Computed values

Formula	Space group	Case	Functional	Remark	Result
intermetallic CrCo<sub>8</sub>	I4/mmm, tetragonal	manganese dopant on a cobalt site (Mn<sub>Co</sub>) (next to 11 Co and 1 Cr), 1 out of 24	PBEsol	doubtful	density of states within about 0.4 eV of the Fermi level 1.326 states/eV per atom; spin polarisation near the Fermi level -36.75 %; net spin moment of the cell 26.06 μB; largest spin moment on one atom 1.969 μB
(010) intermetallic Y<sub>2</sub>PtGa<sub>2</sub> surface	C2/m, monoclinic	4.3 Å thick layer	r2SCAN+D3(BJ)	-	density of states within about 0.2 eV of the Fermi level 0.845 states/eV per atom